First-principles data

Task: estimate the optB88-vdW result for tetragonal Al8 Pt23 Sn1 [P4/mmm, tetragonal].
Answer: average DOS within approximately ±0.4 eV of the Fermi level 0.434 states/eV per atom

Task: estimate the r²SCAN+D3(BJ)-ATM result for tetragonal ordered AlP0.5As0.5 [I-42d, tetragonal] (remark: doubtful: it includes the strain energy of another functional's geometry).
Answer: E_form -0.67 eV atom⁻¹

Task: estimate the rev-vdW-DF2 result for BiAs2SbSe2Te4 [Pm] (remark: doubtful: the gap is so narrow that the bands may be inverted).
Answer: hole conductivity effective mass (directional harmonic mean) 0.227 m₀

Q: What does r2SCAN meta-GGA give for Sc substituting for Ca in CaMg2La [Fm-3m] (1 in 8)?
A: The energy of substitution is 0.29 eV.